Simulation summary

| crystal | system | theory | remark | initial-state ΔBE(O 1s) vs. the O mean in the defect-free film [eV] | O 1s BE shift (initial state only, same atom, defective minus pristine) [eV] |
|---|---|---|---|---|---|
| non-crystalline InGaZnO4 | O atom (bonded to 1 In, 1 Ga and 1 Zn; 2.47 Å from the defect) at interstitial H (charge -1; as a hydroxyl; nearest metals Zn at 2.4 Å, Zn at 2.5 Å, In at 2.6 Å, Zn at 3.0 Å and Ga at 3.4 Å) | r2SCAN | not checked against measurements; a learned potential made the glass; metals trap two of the electrons, and in HSE06 such forms are almost never as stable as charge +1; without the cell's charged background, about 0.2 eV higher per unit of positive charge; with the core hole its sign may differ | -0.82 | -0.60 |